Mn$_{3}$Ca$_{2}$O$_{8}$ (C2/m, #12), (31$\bar{1}$) slab / PET-MAD, on structures that it relaxed and DFT didn't (remark: on (31−1), C next to Mn, H to O) / dissociative adsorption energy of CH$_{4}$ with fragments on neighboring sites, relaxed and evaluated with a machine-learned potential 0.79 eV